Calculated properties

1. amorphous In-Ga mixed oxide with a molar In-to-Ga ratio of 1:2, In atom (with a share of the trapped electrons; neighbours O at 2.19, 2.21, 2.26, 2.29 and 2.44 Å; nearest metal Ga at 2.58 Å; 2.74 Å from the defect) at interstitial H (charge -1; as a hydroxyl; nearest metals Ga at 2.4 Å, In at 2.7 Å, Ga at 2.8 Å, Ga at 3.1 Å and Ga at 3.2 Å): r²SCAN ΔSCF (remark: not checked against measurements; a learned potential made the glass; metals trap two of the electrons, and in HSE06 such forms are almost never as stable as charge +1; includes a lasting rearrangement of the glass; without the cell's charged background, about 0.2 eV higher per unit of positive charge) XPS chemical shift ΔEb of the In 3d level relative to its mean in the defect-free film -0.44 eV
2. a-In–Ga–Zn–O with cation ratio In:Ga:Zn = 2:1:3, In atom (with a share of the trapped electrons; neighbours O at 2.06, 2.18 and 2.19 Å; nearest metal In at 2.74 Å; 4.54 Å from the defect) at interstitial H (charge -1; as a hydroxyl; nearest metals Zn at 2.4 Å, Zn at 2.5 Å, Ga at 2.5 Å, In at 2.8 Å and Ga at 3.0 Å): HSE06 ΔSCF on r²SCAN geometries (remark: not checked against measurements; a learned potential made the glass; metals trap two of the electrons, and in HSE06 such forms are almost never as stable as charge +1; includes a lasting rearrangement of the glass; without the cell's charged background, about 0.2 eV higher per unit of positive charge) XPS chemical shift ΔEb of the In 3d level relative to its mean in the defect-free film -0.08 eV
3. a-In–Ga–Zn–O with cation ratio In:Ga:Zn = 1:1:4, In atom (with a share of the trapped electrons; neighbours O at 2.10, 2.17, 2.25 and 2.38 Å; nearest metal In at 2.81 Å; 2.42 Å from the defect) at an O vacancy holding one H (charge -1; as H on metal; the missing O was bonded to 1 In, 1 Ga and 2 Zn; nearest metals Ga at 1.9 Å, Zn at 2.1 Å, In at 2.4 Å, Zn at 2.6 Å and In at 3.3 Å): HSE06 ΔSCF on r²SCAN geometries (remark: not checked against measurements; a learned potential made the glass; it may ionize in a larger cell; metals trap two of the electrons, and in HSE06 such forms are almost never as stable as charge +1; without the cell's charged background, about 0.2 eV higher per unit of positive charge) XPS chemical shift ΔEb of the In 3d level relative to its mean in the defect-free film -0.94 eV
4. amorphous In-Ga mixed oxide with a molar In-to-Ga ratio of 1:1, In atom (neighbours O at 2.08, 2.08, 2.13, 2.19 and 2.23 Å; nearest metal Ga at 3.00 Å; 2.73 Å from the defect) at interstitial H (charge +1; as a hydroxyl; nearest metals Ga at 2.3 Å, Ga at 2.5 Å, In at 2.7 Å, In at 2.8 Å and Ga at 3.3 Å): r²SCAN ΔSCF (remark: not checked against measurements; a learned potential made the glass; includes a lasting rearrangement of the glass; without the cell's charged background, about 0.2 eV higher per unit of positive charge) XPS chemical shift ΔEb of the In 3d level relative to its mean in the defect-free film 0.42 eV
5. a-In–Ga–Zn–O with cation ratio In:Ga:Zn = 2:3:1, In atom (neighbours O at 2.06, 2.07, 2.09 and 2.09 Å; H at 1.86 Å; nearest metal Ga at 3.21 Å; 1.86 Å from the defect) at interstitial H (charge -1; as H on metal; nearest metals In at 1.9 Å, In at 2.0 Å, Ga at 2.7 Å, In at 3.1 Å and Zn at 3.2 Å): r²SCAN ΔSCF (remark: not checked against measurements; a learned potential made the glass; usually not the lowest form at this charge; includes a lasting rearrangement of the glass; without the cell's charged background, about 0.2 eV higher per unit of positive charge) XPS chemical shift ΔEb of the In 3d level relative to its mean in the defect-free film -0.41 eV
6. a-In–Ga–Zn–O with cation ratio In:Ga:Zn = 3:2:1, In atom (neighbours O at 2.11, 2.19, 2.19, 2.19 and 2.25 Å; H at 1.89 Å; nearest metal Ga at 3.07 Å; 1.89 Å from the defect) at an O vacancy holding one H (charge -1; as H on metal; the missing O was bonded to 2 In and 1 Ga; nearest metals In at 1.9 Å, In at 2.1 Å, Ga at 2.4 Å, Ga at 3.3 Å and Ga at 3.4 Å): r²SCAN ΔSCF (remark: not checked against measurements; a learned potential made the glass; it may ionize in a larger cell; metals trap two of the electrons, and in HSE06 such forms are almost never as stable as charge +1; without the cell's charged background, about 0.2 eV higher per unit of positive charge) XPS chemical shift ΔEb of the In 3d level relative to its mean in the defect-free film -0.29 eV
7. wurtzite GaN, gallium-site indium neighboring gallium-site tin (In_Ga–Sn_Ga), charge +1, atom: In with 4 N at 2.09 to 2.13 Å, part of the defect: r²SCAN ΔSCF (remark: such values missed their lab check, which had only other elements) In 3d BE shift referenced to the indium-on-gallium defect with charge 0 0.45 eV, initial-state component of the In 3d XPS chemical shift, referenced to indium substituting for gallium in the 0 charge state 0.45 eV, In 3d XPS shift due to final-state effects (referenced to indium substituting for gallium in the 0 charge state) 0.00 eV
8. cubic InP (F-43m, no. 216), phosphorus-site nitrogen neighboring an interstitial hydrogen atom (N_P–H_i), charge +1, atom: In with 1 N at 2.25 Å and 3 P at 2.54 to 2.58 Å, 2.3 Å from the defect: PBEsol ΔSCF on r²SCAN geometries (remark: such values missed their lab check, which had only other elements; one k-point can split like atoms by about 0.3 eV) binding-energy shift of the In 3d photoemission peak from its position in the defect-free material 0.37 eV
9. amorphous In-Zn mixed oxide with a molar In-to-Zn ratio of 1:1, In atom (neighbours O at 2.13, 2.19, 2.20, 2.23 and 2.26 Å; H at 1.95 Å; nearest metal Zn at 3.07 Å; 1.95 Å from the defect) at an O vacancy holding one H (charge -1; as H on metal; the missing O was bonded to 3 In; nearest metals In at 2.1 Å, In at 2.2 Å, In at 2.3 Å, Zn at 3.1 Å and Zn at 3.2 Å): LAK ΔSCF on r²SCAN geometries (remark: not checked against measurements; a learned potential made the glass; it may ionize in a larger cell; metals trap two of the electrons, and in HSE06 such forms are almost never as stable as charge +1; without the cell's charged background, about 0.2 eV higher per unit of positive charge) XPS chemical shift ΔEb of the In 3d level relative to its mean in the defect-free film -0.07 eV
10. a-In–Ga–Zn–O with cation ratio In:Ga:Zn = 10:1:1, In atom (with a share of the trapped electrons; neighbours O at 2.17, 2.21, 2.34, 2.51 and 2.58 Å; nearest metal In at 3.06 Å; 2.91 Å from the defect) at interstitial H (charge -1; as a hydroxyl; nearest metals In at 2.3 Å, Zn at 2.4 Å, In at 2.5 Å, In at 2.7 Å and In at 2.9 Å): r²SCAN ΔSCF (remark: not checked against measurements; a learned potential made the glass; it may ionize in a larger cell; metals trap two of the electrons, and in HSE06 such forms are almost never as stable as charge +1; includes a lasting rearrangement of the glass; without the cell's charged background, about 0.2 eV higher per unit of positive charge) XPS chemical shift ΔEb of the In 3d level relative to its mean in the defect-free film -0.62 eV
11. amorphous HfO2 film on amorphous InGaZnO4, In atom (bonded to 5 O at 2.03 to 2.29 Å; 2.7 Å from the defect's centre; 1.3 Å into the amorphous InGaZnO4 from the interface) at an O vacancy (charge +2; 2.4 Å into the amorphous InGaZnO4 from the interface) in a stack: r²SCAN ΔSCF on HSE06 geometries (remark: atoms' shifts narrowly missed their lab check; one small model of the interface; includes a wider rearrangement of the stack; atoms move off their sites) In 3d core-level shift relative to the same atom in the defect-free structure 0.50 eV
12. a-In–Ga–Zn–O with cation ratio In:Ga:Zn = 1:2:1, In atom (neighbours O at 2.08, 2.15, 2.19, 2.42 and 2.61 Å; H at 1.75 Å; nearest metal Ga at 2.99 Å; 1.75 Å from the defect) at interstitial H (charge -1; as H on metal; nearest metals In at 1.7 Å, Ga at 1.8 Å, Ga at 2.5 Å, Zn at 3.1 Å and Ga at 3.4 Å): HSE06 ΔSCF on r²SCAN geometries (remark: not checked against measurements; a learned potential made the glass; usually not the lowest form at this charge; includes a lasting rearrangement of the glass; without the cell's charged background, about 0.2 eV higher per unit of positive charge) XPS chemical shift ΔEb of the In 3d level relative to its mean in the defect-free film 0.41 eV
13. a-In–Ga–Zn–O with cation ratio In:Ga:Zn = 1:4:1, In atom (with a share of the trapped electrons; neighbours O at 2.08, 2.17 and 2.19 Å; nearest metal Ga at 2.67 Å; 1.57 Å from the defect) at an O vacancy (charge 0; the missing O was bonded to 1 In, 1 Ga and 1 Zn; nearest metals Ga at 1.5 Å, In at 1.6 Å, Zn at 2.2 Å, Ga at 3.3 Å and Ga at 3.6 Å): r²SCAN ΔSCF (remark: not checked against measurements; a learned potential made the glass) XPS chemical shift ΔEb of the In 3d level relative to its mean in the defect-free film 0.09 eV
14. amorphous In-Ga-Zn oxide (In:Ga:Zn = 3:1:1), In atom (neighbours O at 2.04, 2.08, 2.15, 2.32 and 2.37 Å; nearest metal Zn at 3.09 Å; 2.16 Å from the defect) at an O vacancy (charge +2; the missing O was bonded to 4 In; nearest metals In at 2.2 Å, In at 2.4 Å, In at 2.5 Å, In at 2.8 Å and Zn at 3.3 Å): LAK ΔSCF on r²SCAN geometries (remark: not checked against measurements; a learned potential made the glass; includes a lasting rearrangement of the glass; without the cell's charged background, about 0.2 eV higher per unit of positive charge) XPS chemical shift ΔEb of the In 3d level relative to its mean in the defect-free film 0.33 eV
15. a-In–Ga–Zn–O with cation ratio In:Ga:Zn = 2:1:2, In atom (with a share of the trapped electrons; neighbours O at 2.20, 2.21, 2.28, 2.36 and 2.38 Å; nearest metal In at 2.85 Å; 2.12 Å from the defect) at an O vacancy holding one H (charge -1; as H on metal; the missing O was bonded to 2 In and 2 Zn; nearest metals In at 2.0 Å, Zn at 2.0 Å, In at 2.1 Å, Zn at 2.3 Å and Ga at 3.4 Å): LAK ΔSCF on r²SCAN geometries (remark: not checked against measurements; a learned potential made the glass; it may ionize in a larger cell; metals trap two of the electrons, and in HSE06 such forms are almost never as stable as charge +1; without the cell's charged background, about 0.2 eV higher per unit of positive charge) XPS chemical shift ΔEb of the In 3d level relative to its mean in the defect-free film -0.36 eV
16. low-density a-InGaZnO4 (ρ = 5.24 g/cm³), In atom (neighbours O at 2.00, 2.06, 2.07 and 2.14 Å; nearest metal Zn at 3.34 Å; 2.29 Å from the defect) at an O vacancy (charge +2; the missing O was bonded to 1 In, 1 Ga and 1 Zn; nearest metals Zn at 1.8 Å, In at 2.3 Å, Ga at 2.5 Å, Ga at 3.5 Å and In at 4.0 Å): r²SCAN ΔSCF (remark: not checked against measurements; a learned potential made the glass; includes a lasting rearrangement of the glass; without the cell's charged background, about 0.2 eV higher per unit of positive charge) XPS chemical shift ΔEb of the In 3d level relative to its mean in the defect-free film 0.38 eV
17. a-In–Ga–Zn–O with cation ratio In:Ga:Zn = 4:2:3, In atom (with a share of the trapped electrons; neighbours O at 2.15, 2.17, 2.18, 2.22 and 2.38 Å; nearest metal In at 3.16 Å; 1.99 Å from the defect) at an O vacancy holding one H (charge -1; as H on metal; the missing O was bonded to 3 In and 1 Zn; nearest metals In at 2.0 Å, In at 2.0 Å, Zn at 2.3 Å, In at 2.7 Å and Zn at 3.2 Å): r²SCAN ΔSCF (remark: not checked against measurements; a learned potential made the glass; it may ionize in a larger cell; metals trap two of the electrons, and in HSE06 such forms are almost never as stable as charge +1; without the cell's charged background, about 0.2 eV higher per unit of positive charge) XPS chemical shift ΔEb of the In 3d level relative to its mean in the defect-free film -0.89 eV
18. amorphous In-Ga mixed oxide with a molar In-to-Ga ratio of 2:1, In atom (neighbours O at 2.14, 2.15, 2.15, 2.32 and 2.55 Å; H at 1.74 Å; nearest metal Ga at 3.24 Å; 1.74 Å from the defect) at interstitial H (charge -1; as H on metal; nearest metals In at 1.7 Å, In at 2.7 Å, In at 2.9 Å, In at 3.3 Å and In at 3.4 Å): HSE06 ΔSCF on r²SCAN geometries (remark: not checked against measurements; a learned potential made the glass; usually not the lowest form at this charge; includes a lasting rearrangement of the glass; without the cell's charged background, about 0.2 eV higher per unit of positive charge) XPS chemical shift ΔEb of the In 3d level relative to its mean in the defect-free film -0.25 eV
19. amorphous Al2O3 film on amorphous InGaZnO4, In atom (bonded to 1 N at 2.12 Å and 5 O at 2.17 to 2.45 Å; bonded to the added N; 1.0 Å into the amorphous InGaZnO4 from the interface) at an O vacancy with added N (charge -1; 0.1 Å into the amorphous InGaZnO4 from the interface) in a stack: PBEsol ΔSCF on HSE06 geometries (remark: atoms' shifts narrowly missed their lab check; one small model of the interface; includes a wider rearrangement of the stack) ΔBE(In 3d) vs. the interior mean of defect-free amorphous InGaZnO4 -0.53 eV, In 3d core-level shift in the initial-state approximation, relative to the average for atoms inside the amorphous InGaZnO4 in the absence of the defect -0.56 eV, screening contribution to the In 3d binding-energy shift with respect to the average inside the a-InGaZnO4 without the defect 0.03 eV
20. amorphous In-Ga mixed oxide with a molar In-to-Ga ratio of 3:1, In atom (with a share of the trapped electrons; neighbours O at 2.13, 2.20, 2.22 and 2.37 Å; nearest metal In at 2.88 Å; 4.44 Å from the defect) at interstitial H (charge -1; as a hydroxyl; nearest metals In at 2.5 Å, Ga at 2.7 Å, In at 2.8 Å, In at 2.8 Å and In at 3.1 Å): LAK ΔSCF on r²SCAN geometries (remark: not checked against measurements; a learned potential made the glass; metals trap two of the electrons, and in HSE06 such forms are almost never as stable as charge +1; without the cell's charged background, about 0.2 eV higher per unit of positive charge) XPS chemical shift ΔEb of the In 3d level relative to its mean in the defect-free film -0.61 eV
21. amorphous In-Zn mixed oxide with a molar In-to-Zn ratio of 5:1, In atom (neighbours O at 2.06, 2.12, 2.14, 2.16 and 2.17 Å; nearest metal In at 3.19 Å), pristine structure from quench run 3: HSE06 ΔSCF on r²SCAN geometries (remark: not checked against measurements; a learned potential made the glass) XPS chemical shift ΔEb of the In 3d level relative to its mean in the defect-free film -0.10 eV
22. amorphous In-Zn mixed oxide with a molar In-to-Zn ratio of 1:3, In atom (with a share of the trapped electrons; neighbours O at 2.12, 2.17, 2.27 and 2.31 Å; nearest metal Zn at 2.85 Å; 1.68 Å from the defect) at an O vacancy (charge 0; the missing O was bonded to 1 In and 3 Zn; nearest metals In at 1.7 Å, Zn at 1.8 Å, Zn at 2.1 Å, Zn at 2.5 Å and In at 3.3 Å): r²SCAN ΔSCF (remark: not checked against measurements; a learned potential made the glass; it may ionize in a larger cell) XPS chemical shift ΔEb of the In 3d level relative to its mean in the defect-free film -0.82 eV
23. amorphous HfO2 film on amorphous In2O3, In atom (bonded to 5 O at 2.12 to 2.31 Å; 2.9 Å from the defect's centre; 3.5 Å into the amorphous In2O3 from the interface) at an O vacancy with 2 N in place of 2 O beside it (charge +6; 0.7 Å into the amorphous In2O3 from the interface) in a stack: HSE06 ΔSCF (remark: atoms' shifts narrowly missed their lab check; one small model of the interface; includes a wider rearrangement of the stack; an unsure alignment; atoms move off their sites; the defect has rebonded away from its first site) ΔBE(In 3d) vs. the interior mean of defect-free amorphous In2O3 1.26 eV
24. amorphous In2O3, In atom (neighbours O at 2.00, 2.05, 2.07 and 2.19 Å; nearest metal In at 3.13 Å; 2.56 Å from the defect) at an O vacancy (charge +2; the missing O was bonded to 4 In; nearest metals In at 2.2 Å, In at 2.6 Å, In at 2.7 Å, In at 2.8 Å and In at 3.6 Å): r²SCAN ΔSCF (remark: not checked against measurements; a learned potential made the glass; includes a lasting rearrangement of the glass; without the cell's charged background, about 0.2 eV higher per unit of positive charge) XPS chemical shift ΔEb of the In 3d level relative to its mean in the defect-free film 0.34 eV